- MgSiZr₂ (space group P4/mmm): DFT (PBEsol) (remark: without LO-TO splitting) top optical phonon 330 cm-1